compound  symmetry  case  method  remark  result
cubic Y2O3  Ia-3  Ni on Y's site, on the Y site with 6 O neighbours at a mean 2.28 Å, net spin 1 μB at charge 0 and 2 μB at charge -1  HISS + one-dimensional multiphonon theory with HSE06 coupling  the host also self-traps holes; from an extrapolated curve; near or past the s-wave limit, so it only shows fast capture; such values missed their lab check badly, and real capture can be far faster  direct multiphonon-emission cross section for valence-band hole capture at 300 K, q = -1 8e-15 cm²
ZB GaAs  -  pair made of a Ga vacancy defect and a S substitutional on As, charge 0, spin 1, about Cs symmetry, nucleus: As with 3 Ga at 2.44 to 2.46 Å, with the most spin, mean of 2 alike  PBEsol on HSE06 geometries  the ground state is unsure  ⁷⁵As nuclear quadrupole coupling constant 23.9 MHz; ∫(ρ↑ − ρ↓) dV over the atom's Voronoi cell 0.294 electrons
near-interface Ga vacancy in a pseudomorphic Al0.5Ga0.5N/GaN(0001) heterostructure  -  6.2 Å into GaN from interface 1, Ga-polarity (0001) face of GaN touching Al0.5Ga0.5N, 4 bonds to N  HSE  one site in one model; a broken-symmetry spin state  spin-only total magnetic moment of the supercell, charge state +1 0.00 Bohr magnetons; shortest N-N distance across the vacancy in charge state +1 3.60 angstrom; Hirshfeld spin moment of the N atom carrying the most spin, charge state +1 0.76 Bohr magnetons
the gas-phase abstraction Ni(tmeda)Cl2 + NH2 → Ni(CH3N(CH2)CH2CH2N(CH3)CH3)Cl2 + NH3  -  tmeda: tetramethylethylenediamine  transition-state theory with Eckart tunneling on PW6B95-D3(BJ)//ωB97X-D3(BJ) (ωB97X-V for some structures)  not checked against measurements; spin-contaminated  log10 rate constant (cm3 molecule-1 s-1, 100 °C, high-P limit) -17.9; log10 rate constant (cm3 molecule-1 s-1, 200 °C, high-P limit) -17.3; log10 rate constant (cm3 molecule-1 s-1, 300 °C, high-P limit) -16.8; log10 rate constant (cm3 molecule-1 s-1, 400 °C, high-P limit) -16.4
CuInP2S6-type monolayer of CuAlP2S6  -  antipolar form, alternate rows of cells reversed, at the polar phase's lattice  LDA  not checked against measurements  energy difference ΔE vs. the polar structure -83.1 meV per 10-atom cell
hydroxylated monoclinic ZrO2 (-111) facet with 4.5 μ-OH groups per nm²  -  surface Zr atom (bonded to 6 O, and to N of the adsorbate; 1.6 Å below the adsorbate-free surface's top heavy atom) beside intact adsorbed imidazole, adsorbed at a surface density of 0.75 × 10¹⁴ per cm²  r2SCAN ΔSCF on r2SCAN+rVV10 geometries  its lab check passed, but had no case like this; less sure for a transition metal in a compound  Zr 3d5/2 core-level shift with respect to the substrate line -0.27 eV; initial-state contribution to the Zr 3d5/2 core-level shift relative to the substrate peak -0.37 eV; screening component of the substrate-referenced zirconium 3d5/2 binding-energy shift 0.10 eV
indium zinc oxide (amorphous, 5 In per 1 Zn)  -  O atom (bonded to 3 In and 1 Zn at 2.14 to 2.44 Å), undefected host, quenched structure no. 4  HSE06 on r2SCAN geometries  such values missed their lab check; a learned potential made the glass  NQCC C_Q for ¹⁷O 3.83 MHz
reaction TiCpCl* → Ti(Cp)* + Cl* on Si/Ti-terminated Ti5Si3(0001)  -  -  optB88-vdW//rev-vdW-DF2  the same calculation in rev-vdW-DF2 missed its lab check; the program warned about an electronic state  reaction barrier measured from the adsorbed reactant 0.42 eV
diamond-cubic Ge  -  C–vacancy pair, experimental lattice parameters, q = -1, S = 1/2, approximately Cs symmetry  PBEsol on HSE06 geometries  sensitive to the k-mesh  total carbon spin population 0.34 electrons; total germanium spin population 0.66 electrons
the aqueous cleavage of the In-N bond of In(NH2)2(NH3)-NHIn(NH2)2(NH3) (a cluster model of InN) by HF  -  3 further explicit waters, etchant at 1 mol/L, a path on which the metal first binds the new group  r2SCAN-D4/SMD//B3LYP-D4  this method missed its lab check; includes the metal's uptake of water; the metal may hold too few waters; forms with a further bridge, which can be much lower, were left out  relative Gibbs energy of the pre-reactive complex (25 °C, separated reactants as zero) -246.6 kJ mol⁻¹; Gibbs free energy of the first transition state (In-F bond formation) relative to the separated reactants at 25 °C -231.4 kJ mol⁻¹; relative free energy of the pre-cleavage intermediate carrying a new non-aqua ligand on the metal (25 °C, sum of isolated reactants set to zero) -254.5 kJ mol⁻¹; free energy of the second transition state (In–N bond breaking) relative to the isolated reactants at 25 °C -200.8 kJ mol⁻¹; relative Gibbs energy of the post-reaction complex (25 °C, separated reactants as zero) -226.8 kJ mol⁻¹
gallium zinc oxide (amorphous, 5 Ga per 1 Zn)  -  Ga atom (neighbours O at 1.80, 1.82 and 1.83 Å; H at 1.58 Å; nearest metal Ga at 3.06 Å; 1.58 Å from the defect) at an O vacancy with one H 4.0 Å away (charge +1; as H on metal; the missing O was bonded to 3 Ga; the metals nearest to the vacant site are Ga at 1.7 Å, Ga at 2.1 Å, Ga at 2.4 Å, Ga at 3.0 Å and Ga at 3.4 Å)  HSE06 ΔSCF on r2SCAN geometries  not checked against measurements; a learned potential made the glass; includes a lasting rearrangement of the glass; without the cell's charged background, about 0.2 eV higher per unit of positive charge  ΔEB(Ga 2p) with respect to the pristine-film Ga average 0.23 eV
added oxygen atom in amorphous W2C  -  ensemble average over cells, tunneling effects ignored  PBEsol + harmonic transition-state theory on rescaled r2SCAN geometries and vibrations  not checked against measurements; an unconverged hop may be higher; a most stable site has a host atom moved to another place, and a lower one may have been missed; for H in metallic glasses such barriers are mostly above the measured ones; a learned potential made the glass; may be off by several orders of magnitude  log₁₀(D/m² s⁻¹) at 25 °C -53.5; log₁₀(D/m² s⁻¹) at 100 °C -44.1; log₁₀(D/m² s⁻¹) at 400 °C -27.4
monoclinic HfO2  P2_1/c  pair made of a Sn substitutional on Hf and a Sc substitutional on Hf, charge 0, spin 1/2, about C1 symmetry, nucleus: O with 2 Hf at 2.02 to 2.10 Å and 1 Sc at 2.05 Å, 2.76 Å from the atom with the most spin  PBEsol on HSE06 geometries  -  isotropic ¹⁷O hyperfine constant A_iso -4.75 MHz; A_dip(¹⁷O) (A∥ = A_iso + 2A_dip) -9.26 MHz; CQ(¹⁷O) 0.93 MHz; ∫(ρ↑ − ρ↓) dV over the atom's Voronoi cell 0.060 electrons
CH2CHCH2 on δ-Ni2Si(100) in the b < a < c setting, Ni-terminated, precovered with Si (11.5 nm⁻²)  -  simulation cell of 1.05 nm² in the surface plane  rev-vdW-DF2  this method missed its lab check on clean surfaces; the surface itself rearranges  formation energy ΔEf with respect to gaseous CH4 and H2 1.38 eV; ΔE_ads relative to the clean surface (positive = weaker adsorption) -0.56 eV
HfC  Fm-3m  interstitial B, most stable site, B next to 3 C and 1 Hf, B taken from α-rhombohedral B  r²SCAN  not checked against measurements  heat of solution without zero-point correction 2.96 eV
a-MgSiO3  -  reaction Si-O + H2 → Si-H + H-O of one molecule with one Si-O bond, at a representative 1.73 Å Si–O bond, with the attacked Si coordinated by 4 O, and the leaving O by 2 Si and 1 Mg at 94° and 158° to that bond  PBE0-D3(BJ) on r2SCAN+rVV10 geometries  a learned potential made the glass  calculated gamma-point energy gap of the simulation cell before exposure to the molecule 6.20 eV; calculated Γ–Γ gap of the periodic cell at the reactant-complex geometry 6.28 eV; calculated Γ-point band gap of the product supercell 6.34 eV
CuAu-type In0.5Ga0.5As  -  pair made of an As vacancy defect and a Te substitutional on As, ordered model with indium and gallium on alternate (001) planes (actual alloy mostly disordered), defect charge +2  r²SCAN  such values missed their lab check, which had only other elements; one k-point can split like atoms by about 0.3 eV  initial-state In 3d core-level binding energy shift relative to the pristine crystal for an atom 1.3 Å from the defect center 0.95 eV; initial-state In 3d core-level binding energy shift relative to the pristine crystal for an atom 2.8 Å from the defect center 0.78 eV; initial-state In 3d core-level binding energy shift relative to the pristine crystal for an atom 3.5 Å from the defect center 0.56 eV; initial-state Ga 2p core-level binding energy shift relative to the pristine crystal for an atom 3.5 Å from the defect center 0.44 eV; initial-state Ga 2p core-level binding energy shift relative to the pristine crystal for an atom 3.7 Å from the defect center 0.84 eV; initial-state Ga 2p core-level binding energy shift relative to the pristine crystal for an atom 4.7 Å from the defect center 0.52 eV
SiO2(101) (α-cristobalite, single SiOH: 4.9 nm⁻²)  -  C atom (in C7H15N2, which has no bond to the surface; bonded to 3 H and N; one of 2 alike) of reacted N,N'-dimethyl-2,4-pentanediimine (enamine) (turned into C7H15N2 (with H from the slab, with no bond to the surface)), adsorbed at a surface density of 0.61 × 10¹⁴ per cm²  HSE06 ΔSCF on r2SCAN+rVV10 geometries  not checked against measurements; other products may be lower  core-level C 1s binding-energy shift (relative to C bonded to 3 H and N in gaseous Hnacnac, a mean over 2 such atoms) 0.65 eV
a-In–Ga–Zn–O with cation ratio In:Ga:Zn = 2:1:3  -  O atom (bonded to 3 In at 2.05 to 2.08 Å), undefected host, quenched structure no. 5  HSE06 on r2SCAN geometries  such values missed their lab check; a learned potential made the glass  NQCC C_Q for ¹⁷O 6.04 MHz
bare Ta(110)  -  ordered monolayer of the phosphonic acid C6H2F5O3P (R-PO(OH)2 → RPO3H* + ½ H2, R = pentafluorophenyl), 3.26 molecules per nm², 2 per cell  rev-vdW-DF2  this kind of calculation missed its lab check  adlayer thickness from the outermost atom of the uncoated surface to that of the adsorbates, disregarding hydrogen 7.5 angstrom
aqueous cleavage of the Si-N bond of Si(OSi(OH)3)(OH)2-NHSiH3 (a cluster model of nitride with silica on it) by HF with HCl  -  3 more waters included explicitly, 1 mol dm⁻³ etchant with its components already associated, proceeds associatively  LC-ωPBE-D3(BJ)/SMD//B3LYP-D4  this method missed its lab check; ωB97M-V's Si-N barriers are far below those from measured etch rates  effective activation Gibbs energy at 25 °C (maximum rise above the lowest preceding minimum, reactants included) 27.5 kJ mol⁻¹; log10 k (Eyring, per bond, k in s⁻¹, 25 °C, 1 M preassociated etchant) 8.0
O atom adsorbed on Rh(211) precovered with 1.7 methylcyclopentadienyl (MeCp) groups per nm²  -  simulation cell of 1.78 nm² in the surface plane  optB88-vdW//rev-vdW-DF2  the same calculation in rev-vdW-DF2 missed its lab check on clean surfaces; the layer has a lower arrangement that the search missed; the clean surface's cell may differ in width  ΔE_ads relative to the clean surface (positive = weaker adsorption) -0.02 eV
the gas-phase abstraction Rh(EtCp)(chd) + CH3 → Rh(cyclo[CH2CHCHCHCHCH])(EtCp) + CH4  -  chd: 1,3-cyclohexadiene  ωB97X-D3(BJ)  -  Δ‡S at 298 K and 1 bar (doublet PES, referenced to separated reactants) -135.2 J/(mol K); zero-point energy correction to the activation enthalpy from separated reactants (doublet pathway) -3.5 kJ mol⁻¹
gas-phase ligand-exchange reaction SiH2(CH3)2 + BH3 → SiH3CH3 + BH2CH3  -  -  r2SCAN-D4//ωB97X-D3(BJ)  not checked against measurements  H(TS) − H(separated reactants) at 298 K on the singlet (S = 0) surface 36.5 kJ mol⁻¹